Task: estimate the transition-state theory on HSE06-D3(BJ)//r2SCAN+rVV10 result for the etch step (*O)2SiF2 + H2O(g) + H2O(g) → (*O)SiF2(OH) + *OH + H2O(g) (H2O breaking the Si-O back bond, with a second H2O as the proton's relay) on hydroxylated α-quartz SiO$_2$(0001) (9.7 geminal silanols/nm²) (in-plane cell area of 1.44 nm²) (remark: r2SCAN+rVV10 missed its lab check on barriers).
Answer: log₁₀[k(25 °C)/s⁻¹] for reaction from the adsorbed complex -14.7, log₁₀[k(250 °C)/s⁻¹] for reaction from the adsorbed complex -4.3 and log₁₀[k(600 °C)/s⁻¹] for reaction from the adsorbed complex 1.1

Q: What does r2SCAN+rVV10 give for Hf$_{0.5}$Zr$_{0.5}$O$_2$ (polar orthorhombic Pca2₁) doped with Mg on 3.12% of the cation sublattice and charge-balanced by vacancies on 1.56% of O sites (coherently strained (111) film, -1% biaxial, disorder represented by one Zr$_{16}$Hf$_{15}$MgO$_{63}$ quasirandom cell, single ferroelectric domain, 1-axis long, 3-axis parallel to the fluorite-referenced polarization) (remark: not checked against measurements)?
A: The C$_{44}$ is 88 GPa, the C$_{55}$ is 90 GPa and the C$_{66}$ is 126 GPa.

Task: estimate the CCSD(T)//ωB97X-D3(BJ) result for the gas-phase reaction HN(CH3)2 + cyclo[NHSiH2NHSiH2] → CH3N(CH3)SiH2NHSiH2NH2 (second reactant: a molecular model of a silazane ring of two Si; surface modeled: silicon nitride) (remark: not checked against measurements; a structure keeps a stray imaginary mode).
Answer: H(products) − H(reactants) at 298 K -94.7 kJ/mol

Task: estimate the harmonic transition-state theory on optB88-vdW//rev-vdW-DF2 result for the bond scission of adsorbed SiF$_3$CH$_3$ that gives SiF$_2$CH$_3$* and F* on iridium (111) (remark: the same calculation in rev-vdW-DF2 missed its lab check on barriers).
Answer: log10(k$_1$/s⁻¹), forward step, T = 200 °C 0.1, log10(k$_1$/s⁻¹), forward step, T = 300 °C 2.2, log10(k$_1$/s⁻¹), forward step, T = 400 °C 3.6, common logarithm of the rate constant of the back reaction in s⁻¹ per site, at 300 °C and unit coverages 9.0 and log10 of the reactive sticking coefficient at 300 °C -10.0

Q: What does harmonic transition-state theory on RPBE//rev-vdW-DF2 give for the bond scission of adsorbed CCCHCHCHO that gives CCCHCCHO* and H* on copper (111)?
A: The log10(k$_1$/s⁻¹), forward step, T = 200 °C is -0.7, the log10(k$_1$/s⁻¹), forward step, T = 300 °C is 1.6, the log10(k$_1$/s⁻¹), forward step, T = 400 °C is 3.2 and the common logarithm of the rate constant of the back reaction in s⁻¹ per site, at 300 °C and unit coverages is 7.2.

Q: What does r²SCAN give for amorphous TiN with one Ti atom replaced by Pt (sample mean, one value per site) (remark: not checked against measurements; a learned potential made the glass; sites were chosen for an easy hop of the host's atom)?
A: The vacancy-mediated migration barrier into an adjacent Ti vacancy is 0.54 eV.

Task: estimate the HSE06 result for nitrogen substituting for oxygen in amorphous indium gallium zinc oxide (In:Ga:Zn = 2:3:1) (O site, d(O–Ga) = 1.94, 2.06 Å and d(O–In) = 2.23, 2.37 Å in the pristine structure) (remark: a learned potential made the glass; not checked against measurements, and a related check on crystals missed; one site in one model).
Answer: transition level (1-/1+) above E$_v$ 1.73 eV

Task: estimate the harmonic transition-state theory on r2SCAN+rVV10//rev-vdW-DF2 result for the reaction Mo(CH2CHCH2)Cp(CO)2* → Mo(CH2CHCH)Cp(CO)2* + H* on Mo(110) precovered with 2.9 CH2CHCH2 per nm² (A = 1.75 nm²) (remark: the same calculation in rev-vdW-DF2 missed its lab check on clean surfaces' barriers; the layer rearranges into a higher form than its reference, and a lower one may exist; the search may have missed a lower arrangement of the layer; only an estimate, as no saddle converged; may be too fast, as any rise to the separated fragments isn't counted).
Answer: log10(reaction probability per collision from the gas) at 300 °C, site blocking by the layer ignored 0.0

Q: What does HSE06 on r2SCAN geometries give for an O atom (bonded to 2 In, 1 Ga and 1 Zn; 3.74 Å from the defect) at interstitial H (charge +1; as a hydroxyl; nearest metals In at 2.6 Å, Zn at 2.6 Å, In at 2.7 Å, In at 2.8 Å and Ga at 3.2 Å) in amorphous mixed oxide of indium, gallium and zinc in the atomic proportions 4:1:1 (remark: such values missed their lab check; a learned potential made the glass)?
A: The ¹⁷O QCC (C_Q) is 2.02 MHz.

Task: estimate the r²SCAN result for interstitial H (charge -1; with two electrons trapped on metals) in a-InGaO (In:Ga = 1:2) (remark: not checked against measurements; a learned potential made the glass; without the cell's charged background, about 0.2 eV higher per unit of positive charge; with the core hole its sign may differ; some sites may ionize in a larger cell; most sites include a lasting rearrangement of the glass; most sites are probably less stable than at charge +1).
Answer: initial-state O 1s binding energy shift (averaged over non-hydroxyl O within 4 Å of the defect, relative to the same atoms in the defect-free structure, mean of 8 sites) -0.08 eV, initial-state O 1s core-level shift (CLS) in binding energy, averaged over non-OH O within a 4 Å radius of the defect versus the same atoms in the pristine host, lowest among 8 defect sites -0.24 eV and initial-state chemical shift of the O 1s binding energy (average for O up to 4 Å from the defect, OH groups excluded, relative to their own defect-free values, upper end of the range over 8 sites) 0.05 eV

Task: estimate the GGA-PBEsol result for Ti3Pd5 [P4/mmm] (r2SCAN structure) (remark: the lattice has imaginary phonons at 295 K in one or more functionals).
Answer: ρλ along the a axis at constant λ 11.0 ×10⁻¹⁶ Ω m², ρ₀λ product along c (constant mean free path approximation) 28.3 ×10⁻¹⁶ Ω m² and ρ×λ figure of merit (constant mean free path, from the isotropic average of the conductivity tensor) 13.9 ×10⁻¹⁶ Ω m²

Q: What does r2SCAN + T-matrix and Boltzmann transport give for a C$_{B}$ center in cubic boron monoarsenide (charge +1, defect conc. 1E20 cm-3, w/o free-carrier scattering) (remark: this method missed its lab check on dopants that give free carriers)?
A: The lattice thermal conductivity (LTC) at T = 200 K is 902 W/m·K, the lattice thermal conductivity (LTC) at T = 400 K is 530 W/m·K and the lattice thermal conductivity (LTC) at T = 600 K is 333 W/m·K.

Q: What does transition-state theory on optB88-vdW//r2SCAN+rVV10 give for trimethoxy(propyl)silane adsorbed on pristine Ru(0001) (cell footprint 1.01 nm², gas pressure set to 10 Pa) (remark: not checked against measurements)?
A: The log10(θ) at adsorption-desorption equilibrium for the intact molecule, 250 °C, reactions ignored is -1.4.

Task: estimate the r²SCAN result for amorphous Pd$_{78}$Cu$_6$Si$_{16}$ with one Pd atom replaced by Hg (sample mean, one value per site) (remark: this method missed its lab check; a learned potential made the glass; only 2 sites gave a value; sites were chosen for an easy hop of the host's atom).
Answer: activation energy of the vacancy hop relative to that of Pd itself (difference in barriers minus vacancy binding) -0.30 eV

Task: estimate the B3LYP-D4/C-PCM result for the second intermediate in the aqueous cleavage of the Si-N bond of Si(NH2)3-NHSi(NH2)3 (a cluster model of silicon nitride) by HF with H3O⁺ (3 further explicit waters, etchant at 1 mol/L, its parts already together, associative path; at this point: adduct).
Answer: d(Si–N) for the bond to the leaving group 1.723 Å, length of the new Si-F bond 1.648 Å and ∠(new bond, bond to LG) 116 degrees

Task: estimate the optB88-vdW//rev-vdW-DF2 result for scission of surface-bound CH$_3$CH(C)NCHCNC into surface-bound CH$_3$CH(C)NCHC and CN on Ni(111) (remark: the same calculation in rev-vdW-DF2 missed its lab check).
Answer: barrier height from the adsorbed reactant to the transition state 0.61 eV